First-principles data

When intermetallic Mn4Ir3PtSn4 (P-43m) is calculated with PBEsol+DMFT (remark: not the ground state), the largest long-lived d-shell local moment in the paramagnetic state is 3.808 μB and the max. d-shell μ_inst is 3.931 μB. We ran GGA-PBEsol on a film with its surfaces parallel to the (010) planes of intermetallic TiNi5 (thickness t ≈ 10 Å) and found that its density of states within about 0.2 eV of the Fermi energy is 1.149 states/eV per atom. When the (100) surface of cesium silver fluoride Cs2AgF4 (I4/mmm) (film thickness 11.1 Å) is calculated with r2SCAN+SOC, the WF is 5.00 eV. When a substitutional Sn impurity at the Sb site (SnSb) in Sc4CuC2Sb (P-6m2) (1 of 4 replaced) is calculated with r²SCAN, the lattice parameter a is 3.395 Å, the c-axis lattice parameter is 13.57 Å and the relative change in volume per atom is 0.336 %. We ran SevenNet-0+D3(BJ) (machine-learned potential) on In4Se3S (P1) (remark: doubtful: it relaxed to a cell whose proportions differ from the given one's by over 8%) and found that its G_Hill is 10.29 GPa, its Young's modulus (Voigt–Reuss–Hill average) is 27.84 GPa, its highest zone-center phonon frequency of the computed cell is 259.2 cm⁻¹, its mixing energy relative to InSe and InS in the C2/m structure is 1.692 meV per atom and its Hill-averaged Poisson ratio is 0.352. We ran GGA-PBEsol on Fe substituting for Cu in 2H-ScCuO2 (P63/mmc) (1 in 8) and found that its net magnetic moment of the simulation cell (spin only) is 3 μB and its maximum spin magnetic moment on a single atom is 2.633 μB. When intermetallic Ni2Cu4Al (R3m) is calculated with GGA-PBEsol, the density of states within about 0.4 eV of the Fermi energy is 0.719 states/eV per atom, the degree of spin polarisation around EF is -10.66 % and the maximum spin magnetic moment on a single atom is 0.225 μB. We ran GGA-PBEsol on a neutral Ge vacancy (next to 4 Sn) in SnGe (P-4m2) (32-atom cell) and found that its density of states within about 0.4 eV of the Fermi energy is 0.236 states/eV per atom. When CaAl2S2Se2 (Cccm) is calculated with DD-PBE0, the theoretical widest DOS gap near the Fermi level EF is 4.709 eV and the theoretical energy separation between the highest filled and lowest empty states is 4.709 eV. We ran HISS on clinopyroxene CaZnGe2O6(001) surface (film thickness 7.9 Å) and found that its theoretical energy band gap is 5.47 eV. When intermetallic NbFeNiGa(100) surface (I-4m2) (film thickness 7.7 Å) is calculated with r²SCAN, the average nearest-neighbour interatomic distance is 2.480 Å, the film thickness t from the outermost nuclear positions is 6.110 Å and the minimum nearest-neighbour distance is 2.419 Å. We ran DFT-LDA on a two-dimensional (2D) nanosheet of palladium tin selenide Pd5SnSe2 (I4/mmm) (2-layer) and found that its WF is 5.01 eV.